Compound & Symmetry & System & Theory & Remark & Result \\
\hline
ZrTeSe$_{4}$ & P2/m, no. 10 & - & mTASK & doubtful & harmonic mean of the directional hole effective masses 0.367 m0 \\
Cs2RbI3 & Immm & - & r2SCAN & - & harmonic mean of the directional hole effective masses 1.332 m0 \\
MgCdZnSe$_{3}$ & P6$_{3}$mc, no. 186 & - & r2SCAN+D3(BJ) & - & harmonic mean of the directional hole effective masses 0.517 m0 \\
MnAlSi & I4mm, no. 107 & - & vdW-DF-C09 & doubtful & harmonic mean of the directional hole effective masses 1.079 m0 \\
Ba2ZnNAs & P21/m & - & PBEsol+D3(BJ) & doubtful & harmonic mean of the directional hole effective masses 0.244 m0 \\
Ga3Al2P2Sb3 & Cm & - & r2SCAN & - & harmonic mean of the directional hole effective masses 0.251 m0 \\
Hg$_{2}$Zn$_{8}$S$_{2}$Te$_{7}$Se & C2, no. 5 & - & PBEsol & - & harmonic mean of the directional hole effective masses 0.141 m0; median photon energy of the optical transitions 4.012 eV; formation energy referenced to the I$\bar{4}$m2 phases of HgZn$_{4}$SSe$_{4}$ and HgZn$_{4}$STe$_{4}$ 7.613 meV per atom \\
Cd2SnSe4 & I-4 & - & HSE06 & - & harmonic mean of the directional hole effective masses 0.358 m0 \\
Ba$_{2}$ZnNSb & P2$_{1}$/m, no. 11 & - & r2SCAN & - & harmonic mean of the directional hole effective masses 0.253 m0 \\
Zn3STe2 & Cc & - & PBEsol & - & harmonic mean of the directional hole effective masses 0.257 m0 \\
CsRb$_{2}$Ag$_{3}$As$_{2}$ & R$\bar{3}$m, no. 166 & - & r2SCAN & doubtful & harmonic mean of the directional hole effective masses 0.845 m0 \\
Cs$_{2}$TlVSe$_{4}$ & I$\bar{4}$2m, no. 121 & - & LDA & - & harmonic mean of the directional hole effective masses 1.441 m0 \\
Ag2Al2SO3 & C2 & - & HSE06 & - & harmonic mean of the directional hole effective masses 1.758 m0 \\
Y$_{2}$TaNbN$_{4}$O$_{2}$ & Pm, no. 6 & - & HSE06 & - & harmonic mean of the directional hole effective masses 0.880 m0; Voigt–Reuss–Hill shear modulus 72.85 GPa; aggregate Young's modulus Y (VRH) 192.8 GPa; formation energy referenced to the Pmc21 phases of YNbN$_{2}$O and YTaN$_{2}$O 0.495 meV per atom; Hill-averaged Poisson ratio 0.324; longitudinal sound speed in the polycrystalline material 6.348 km/s \\
Hf$_{5}$S$_{6}$Se$_{4}$ & C2/m, no. 12 & sheet, 2 monolayers & r2SCAN+D3(BJ) & - & harmonic mean of the directional hole effective masses 0.235 m0 \\
Zr$_{2}$MoW$_{3}$O$_{16}$ & P1, no. 1 & - & r2SCAN & doubtful & harmonic mean of the directional hole effective masses 2.511 m0 \\
SnTeS4 & Pmn21 & sheet, 2 layers & TPSS & - & harmonic mean of the directional hole effective masses 0.549 m0 \\
Ca2Ag3AuGe2S4Se4 & P2 & - & r2SCAN & - & harmonic mean of the directional hole effective masses 0.529 m0 \\
Bi$_{4}$Se$_{3}$SCl$_{4}$ & Pm, no. 6 & - & r2SCAN+D4 & - & harmonic mean of the directional hole effective masses 1.493 m0 \\
RbK3C4O4 & Amm2 & - & WC & doubtful & harmonic mean of the directional hole effective masses 2.459 m0 \\
Cu2HfS3 & C2/m & - & SOGGA & doubtful & harmonic mean of the directional hole effective masses 1.001 m0 \\
Li$_{4}$MgZnCd$_{2}$As$_{4}$ & I$\bar{4}$2m, no. 121 & - & BEEF-vdW & - & harmonic mean of the directional hole effective masses 0.117 m0; highest phonon frequency at q = 0 for the cell used in the calculation 385.5 cm-1 \\
Li$_{2}$PbF$_{6}$ & P$\bar{3}$1m, no. 162 & - & r2SCAN & doubtful & harmonic mean of the directional hole effective masses 5.931 m0 \\
MgZnIn$_{4}$Si$_{2}$N$_{8}$ & Amm2, no. 38 & - & r2SCAN & - & harmonic mean of the directional hole effective masses 1.040 m0; formation energy referenced to the I$\bar{4}$2m phases of MgIn$_{2}$SiN$_{4}$ and ZnIn$_{2}$SiN$_{4}$ 0.351 meV per atom \\
Ga$_{2}$Se$_{2}$S$_{3}$ & Cm, no. 8 & - & r2SCAN & doubtful & harmonic mean of the directional hole effective masses 1.001 m0 \\
Mg$_{2}$AlIn$_{3}$Te$_{8}$ & C2, no. 5 & - & MGGAC & - & harmonic mean of the directional hole effective masses 0.634 m0 \\
LiTlCl$_{4}$ & C2/m, no. 12 & sheet, 2 monolayers & rVV10 & doubtful & harmonic mean of the directional hole effective masses 7.247 m0 \\
Cs$_{3}$AlGa$_{2}$Bi$_{3}$H$_{3}$ & R3, no. 146 & - & HISS+SOC & doubtful: the gap is so narrow that the bands may be inverted & harmonic mean of the directional hole effective masses 0.039 m0 \\
CaOCl & C2/m & - & r2SCAN+D3(BJ) & doubtful & harmonic mean of the directional hole effective masses 2.435 m0 \\
AgNi$_{2}$GaF$_{8}$ & Cmmm, no. 65 & - & r2SCAN & doubtful & harmonic mean of the directional hole effective masses 3.023 m0 \\
Ga$_{6}$Al$_{4}$P$_{8}$SbAs & Pm, no. 6 & - & mBEEF & - & harmonic mean of the directional hole effective masses 0.246 m0 \\
Lu$_{2}$NbVO$_{8}$ & C2, no. 5 & - & PBEsol & doubtful & harmonic mean of the directional hole effective masses 2.040 m0 \\